Calculated properties

Compound & Symmetry & Case & Functional & Remark & Work function Φ [eV] \\
\hline
VPtS4 & C2/m & 2D form, N = 2 layers & r2SCAN+D3(BJ) & - & 6.17 \\
FePtNi2 & I4/mmm & (100) surface, 7.3 Å film & BEEF-vdW & - & 4.97 \\
V2WB6(10-10) surface & P6/mmm & 18.1-Å-thick slab & DFT-LDA & - & 5.45 \\
MgPd3Cu2 & P-3m1 & (10-10) surface, 11.1 Å film & hybrid DFT (HSE06) & doubtful: the k-mesh, or the interpolation on it, may be too coarse & 4.44 \\
ZrInTe(100) surface & I4/mmm & 8.0-Å-thick slab & DFT (PBEsol) & - & 4.36 \\
Ag5Cu4(10-11) surface & P-3m1 & 9.5-Å-thick slab & DFT (r2SCAN) & - & 4.26 \\
Sc3Se(001) surface & Cmcm & 8.5-Å-thick slab & hybrid DFT (HSE06) & - & 3.11 \\
TiTaWAl & P4mm & (110) surface, 11.5 Å film & DFT (r2SCAN) & - & 4.84 \\
Mg3YSc3(0001) surface & P6_3/m & 7.8-Å-thick slab & r2SCAN+D3(BJ)-ATM & - & 3.68 \\
AuAg4Al(010) surface & Cmmm & 18.8-Å-thick slab & hybrid DFT (HSE06) & doubtful: the k-mesh, or the interpolation on it, may be too coarse & 4.23 \\
CrWCN(11-20) surface & P3m1 & 8.4-Å-thick slab & hybrid DFT (HSE06) & - & 4.69 \\
NbW3 & Fm-3m & (110) surface, 6.7 Å film & HSE12s+SOC & - & 4.83 \\